Task: estimate the DFT-r2SCAN result for CaAgGa2Al [I-4m2].
Answer: λ_dip (reflectance) 730 nm and reflectance at the dip minimum 42 %

Q: What does DFT-r2SCAN give for MnFe3Co4 [P4/mmm]?
A: The λ_dip (reflectance) is 520 nm and the reflectance at the dip minimum is 53 %.

Q: What does DFT-r2SCAN give for AgTc2Ti3 [P4/mmm, #123]?
A: The λ_dip (reflectance) is 620 nm and the reflectance at the dip minimum is 52 %.

Task: estimate the DFT-r2SCAN result for ZnPtSr2 [P21/m, #11].
Answer: λ_dip (reflectance) 670 nm and reflectance at the dip minimum 46 %